First-principles data

formula, symmetry, system, method, remark, mean electron mass [m_e]
monoclinic MgSn2GeO4, Pm, -, LDA, -, 0.36
trigonal WSSe, P-3m1, "free-standing 2D crystal, 4 layers", LDA, -, 0.54
trigonal ordered GaTe0.5Se0.375S0.125, P3m1, -, PBE+D3(BJ), doubtful: the gap is so narrow that the bands may be inverted, 0.07
monoclinic LiCaHSiO4, P21, -, PBEsol, -, 0.49
triclinic AlInGaSb3, P1, -, r2SCAN, -, 0.07
monoclinic HfPtSSe3, Cm, -, PBE+D3(BJ), -, 0.49
alpha-GeSe, Pnma, "free-standing 2D crystal, 3 layers", rev-vdW-DF2, doubtful, 2.17
monoclinic ordered Bi2Se0.5S2.5, Pm, -, vdW-DF-C09, -, 0.16
tetragonal ordered MgSi0.5Ge0.5As2, I-4, -, PBEsol, doubtful, 0.11
rhombohedral ordered CuIn0.5Al0.5O2, R-3m, -, PBE, -, 0.54
monoclinic ordered Hf0.5Ti0.25Zr0.25S2, P2/m, -, LAK, doubtful, 0.73
SnSSe, -, sheet, LDA, -, 0.30
rhombohedral ordered PbS0.6Te0.4, R-3m, -, PBEsol, -, 0.12
Ga2TeSe, P3m1, -, PBE+D3, -, 0.12
orthorhombic Li2TeO4, Cmcm, -, r2SCAN, -, 0.57
cubic ordered Mg0.75Cd0.25O, P-43m, -, RPBE, -, 0.28